Computed values

Within DLPNO-CCSD(T)/CBS//B3LYP-D4 plus ωB97M-V/SMD solvation with no outer waters, the conversion of [Zr(OH)$_{4}$(H$_{2}$O)$_{2}$] to [Zr(C$_{3}$H$_{7}$NO$_{2}$)(OH)$_{4}$(H$_{2}$O)] in water with uptake of C$_{3}$H$_{7}$NO$_{2}$ and release of H$_{2}$O (ligand, in any protonation state: β-alaninate) (remark: not checked against measurements, and ωB97M-V/SMD's mean absolute error on binding constants is 9.3 log units) is found to have a decimal logarithm of the equilibrium constant K at 25 °C of 3.5.